Simulation summary

crystal & system & method & Bader charge of Cu (ground state) [e] \\
\hline
bare Cu(111) & surface Cu atom (bonded to 9 Cu, and to Mo of the adsorbate; 0.2 Å below the adsorbate-free surface's top heavy atom) beside intact adsorbed MoCl5, coverage 1.14 per nm² & r2SCAN on r2SCAN+rVV10 geometries & -0.10 \\